calcium uranate in No. 166; DFT (PBEsol) (remark: doubtful); m_h* (harmonic average over directions): 1.661 mₑ
AuCoF6 (gold cobalt fluoride) in No. 2; rVV10; magnetization M: 0.50 Bohr magnetons per atom